zinc-blende gallium(III) arsenide, substitutional chlorine on the arsenic site, charge +2, atom: As with 4 Ga at 2.41 to 2.48 Å, 4.1 Å from the defect by PBEsol ΔSCF on r2SCAN geometries (remark: such values missed their lab check; one k-point can split like atoms by about 0.3 eV) => ΔBE(As 3d) vs. defect-free bulk 0.50 eV
Al2O3/As-terminated In0.5Ga0.5As(001), As atom (bonded to 1 Al at 2.47 Å, 1 As at 2.55 Å, 1 Ga at 2.55 Å and 1 In at 2.75 Å; 2.5 Å from the defect's centre; 1.1 Å into the In0.5Ga0.5As from the interface) at an As dangling bond (backed by one Al, one Ga and one In) (charge +1; 0.9 Å into the In0.5Ga0.5As from the interface) in a stack by r2SCAN ΔSCF on HSE06 geometries (remark: atoms' shifts narrowly missed their lab check; one small model of the interface; the alloy is an ordered stand-in; atoms move off their sites; the defect has rebonded away from its first site) => As 3d binding energy shift with respect to the same atom without the defect 1.26 eV
cubic boron monoarsenide, substitutional antimony on the boron site, charge 0, atom: As with 3 B at 2.03 to 2.05 Å and 1 Sb at 2.51 Å, 2.5 Å from the defect by HSE06 ΔSCF on r2SCAN geometries (remark: such values missed their lab check; less sure, as charge may have moved towards the hole) => ΔBE(As 3d) vs. defect-free bulk -0.14 eV
α-quartz silicon dioxide, arsenic–vacancy complex (As_Si–V_O), charge -1, atom: As with 3 O at 1.82 to 2.06 Å and 1 Si at 2.60 Å, part of the defect by HSE06 ΔSCF on r2SCAN geometries (remark: such values missed their lab check) => As 3d core-level shift with respect to As_Si in the +1 charge state -5.16 eV
CuAu-type In0.5Ga0.5As, substitutional silicon on the gallium site, In and Ga in alternate (001) planes (the real alloy is mostly random), charge +1, atom: As with 1 Si at 2.40 Å, 1 Ga at 2.53 Å and 2 In at 2.66 Å, 2.4 Å from the defect by r2SCAN ΔSCF (remark: such values missed their lab check; one k-point can split like atoms by about 0.3 eV) => ΔBE(As 3d) vs. defect-free bulk 0.52 eV, initial-state As 3d binding-energy shift with respect to the pristine crystal 0.52 eV, core-hole screening component of the arsenic 3d XPS chemical shift vs. the defect-free crystal 0.00 eV
diamond cubic elemental silicon, arsenic–oxygen complex (As_Si–O_i), charge +1, atom: As with 4 Si at 2.38 to 2.43 Å and 1 O at 2.95 Å, part of the defect by r2SCAN ΔSCF (remark: such values missed their lab check; one k-point can split like atoms by about 0.3 eV) => As 3d core-level shift with respect to As_Si in the +1 charge state -0.14 eV, initial-state term of ΔEB(As 3d) (reference: As on the Si site, defect charge +1) -0.17 eV, final-state relaxation contribution to the As 3d BE shift (reference: As on the Si sublattice at charge +1) 0.03 eV
wurtzite GaN [P63mc], As on N's site next to interstitial Ga, charge +1, atom: As with 5 Ga at 2.30 to 2.43 Å, part of the defect by r2SCAN ΔSCF (remark: such values missed their lab check) => As 3d core-level shift with respect to As_Ga in the +2 charge state -4.18 eV, initial-state term of ΔEB(As 3d) (reference: As on the Ga site, defect charge +2) -4.14 eV, final-state relaxation contribution to the As 3d BE shift (reference: As on the Ga sublattice at charge +2) -0.04 eV
HfO2/GaAs(110) stack, As atom (bonded to 1 H at 1.51 Å and 3 Ga at 2.44 to 2.52 Å; 1.3 Å into the GaAs from the interface) in a stack by HSE06 ΔSCF (remark: atoms' shifts narrowly missed their lab check; one small model of the interface) => As 3d chemical shift from the average binding energy in the bulk-like region of the GaAs 0.64 eV